Simulation summary

Pt2PdSi [Cmcm] by DFT (r2SCAN) -> magnetic moment per atom 0.00 μB per atom
V3GeC2 [P63/mmc] by DFT (r2SCAN) -> B0 201 GPa
Zr₂Fe₃Si [P6₃/mmc], (202̄1) facet by DFT (r2SCAN) -> surface energy 2.38 J/m^2
TmRhGe [Pnma] by DFT (r2SCAN) -> γ_min for Γ-point modes with ω > 50 cm⁻¹ 1.00, mode Grüneisen parameter γi for the highest zone-centre optical mode 1.81, dω/dP of the highest-frequency Γ-point mode 3.14 cm⁻¹ per GPa, highest zone-centre vibrational wavenumber excluding the longitudinal-optical (LO) shift 235 cm-1, dω/dP of the highest Raman-active mode 3.14 cm⁻¹ per GPa, hydrostatic bulk modulus 135 GPa